Computed values

With r2SCAN+rVV10, we obtain for zirconium diselenide (ZrSe2) in R-3m, No. 166 a B0 of 33 GPa.
Calculations on (NO)(B2F7) in P1 with r2SCAN+rVV10 yield a B0 of 17 GPa.
With r2SCAN+rVV10, we obtain for Ag2Br6Cd4I18Mg7 in P312, No. 149 a B0 of 23 GPa.
Calculations on antimony telluroiodide (SbTeI) in C2/m, No. 12 with r2SCAN+rVV10 yield a B0 of 20 GPa.
Calculations on Cs2GeMgTe4 in C2/c, No. 15 with r2SCAN+rVV10 yield a B0 of 18 GPa.
Calculations on LiBa3Ta2O5(BO3)2F in Amm2 with DFT-r2SCAN yield a B0 of 112 GPa.
With DFT-r2SCAN, we obtain for Ti2WC3 in P-3m1 a B0 of 303 GPa.
Calculations on matlockite-type terbium oxychloride with DFT-r2SCAN yield a B0 of 85 GPa.
Calculations on Mg3S4V in P4/mmm, No. 123 with r2SCAN+rVV10 yield a B0 of 86 GPa.
Calculations on Sb2Se2Te in R-3m, No. 166 with r2SCAN+rVV10 yield a B0 of 34 GPa.
Calculations on Sb3Sc4Sn in Pm-3m, No. 221 with r2SCAN+rVV10 yield a B0 of 71 GPa.
Calculations on GePd5Tl in P4/mmm, No. 123 with DFT-r2SCAN yield a B0 of 151 GPa.
Calculations on C6In4Te5 in P-3m1, No. 164 with r2SCAN+rVV10 yield a B0 of 52 GPa.
Calculations on GaS4ScZn in I-4, No. 82 with DFT-r2SCAN yield a B0 of 43 GPa.
Calculations on lithium orthothiophosphate (Li3PS4) in Pna21, No. 33 with DFT-r2SCAN yield a B0 of 25 GPa.
With r2SCAN+rVV10, we obtain for BiAsTe3 in R3m a B0 of 31 GPa.